First-principles data

Calculations on Pt2GeO6 (space group Pnnm) (temperature: 300) with HSE yield a lattice thermal cond. κ_latt ∥ c (T = 300 K, HSE06, Boltzmann eq.) of 46.87 W m⁻¹ K⁻¹.